rVV10 predicts that H$_5$NCl$_2$ (Imm2) (at a pressure of 2 GPa) has a lowest optical phonon at the zone centre (negative if imaginary) of 108.9 cm⁻¹.

r2SCAN predicts that ordered Si$_{0.125}$Ge$_{0.875}$ (P-4m2) (-3% uniaxial deformation along [110], cell otherwise fixed) has a lowest optical phonon at the zone centre (negative if imaginary) of 73.76 cm⁻¹.

PBEsol gives MgZrCo (Cmcm) a lowest optical phonon at the zone centre (negative if imaginary) of 93.88 cm⁻¹.

optB88-vdW predicts that ZrHf$_2$S$_2$Se$_4$ (P-3m1) has a lowest optical phonon at the zone centre (negative if imaginary) of 23.23 cm⁻¹.